| crystal | symmetry | system | functional | remark | result |
|---|---|---|---|---|---|
| BaHg | Pm-3m, No. 221 | (001)-plane biaxial strain: +1% | optB86b-vdW | - | V/N 35 A^3/atom |
| ordered GeZr0.5Ti0.5O3 | P4mm, No. 99 | - | SevenNet-0 (machine-learned potential) | - | frequency of the lowest Γ-point optical mode (negative values denote imaginary frequencies) -181.8 cm^-1 |
| SbBO3 | P21/m, No. 11 | - | PBE | - | mean distance between the antimony site and the 12 closest atoms 2.935 Å |
| SrHfZn6Ge3 | P-6, No. 174 | - | PBEsol | - | E_f -0.2 eV atom⁻¹ |
| Hf3V2S10 | P-3m1, No. 164 | - | PBE+D3(BJ) | - | spin polarization around the Fermi energy 75.70 % |
| LiNiSn2O6 | C2/c, No. 15 | - | PBE+U | - | net spin moment 0.1 Bohr magnetons per atom |
| ordered Mg0.5Zn0.5O | Cm, No. 8 | -2% strain applied along the [100] axis | PBEsol | - | longest O bond length in the first coordination shell 1.994 Å; avg. transverse strain εT 0.652 % |
| TiNbSi4 | P21/m, No. 11 | - | WC | - | calculated E_gap 0.0 eV |
| HfTiV2Si4 | Pmmm | - | optB88-vdW | doubtful: it includes the strain energy of another functional's geometry | E_f -0.3 eV atom⁻¹ |
| GaAlSbBi | P3m1, No. 156 | (0001)-plane biaxial strain: +1.5% | PET-OMat-S (machine-learned potential) | without LO-TO splitting | highest-frequency Γ mode without LO–TO splitting 288 cm^-1 |
| FePb2TaO6 | Fm-3m, No. 225 | -3% strain applied along the [001] axis | PBE | not the ground state | D_calc 9.500 g/cm^3; mean nearest-neighbor separation 2.149 Å; shortest O–X distance (X in the first shell) 1.944 Å; longest O bond length in the first coordination shell 2.075 Å; avg. transverse strain εT 1.099 % |
| B1-MoN | Fm-3m, No. 225 | - | WC | - | density of states within about 0.2 eV of the Fermi energy 0.812 states/eV per atom |